Computed values

| compound | space group | method | undoped electrical conductivity over relaxation time along the a axis at 900 K [×10¹⁸ per Ω m s] | intrinsic c-axis conductivity per unit relaxation time (σc/τ) at T = 900 K [×10¹⁸ per Ω m s] |
|---|---|---|---|---|
| copper(I) vanadate (Cu₃VO₄) | No. 121 | HSE06 + SOC | 0.00017 | 0.00014 |